TiWNbC3 (P3m1) / MACE-MPA-0 (machine-learned potential) / G_VRH 169.2 GPa / E_Hill 432.3 GPa / C11 541.3 GPa / C12 193.9 GPa / C13 239.0 GPa / C33 489.0 GPa